Simulation summary

| Formula | System | Functional | Remark | Anisotropic component (A∥ − A_iso)/2 of the ⁹¹Zr hyperfine tensor [MHz] |
|---|---|---|---|---|
| m-zirconium(IV) oxide | defect pair of the O vacancy and a Ga dopant on a Zr site, charge +2, spin 1/2, on the O site with 3 Zr at a mean 2.09 Å, about C1 symmetry, nucleus: Zr with 6 O at 2.02 to 2.20 Å, 2.18 Å from the atom with the most spin | PBEsol on HSE06 geometries | the isotropic part lacks core polarization | 0.41 |